Q: What does PET-OMAD-S (machine-learned potential) give for InAlAg₂O₄ (space group C2/m, No. 12)?
A: The vt (polycrystal) is 2.501 km s⁻¹ and the Debye characteristic temperature from elastic data is 358.5 K.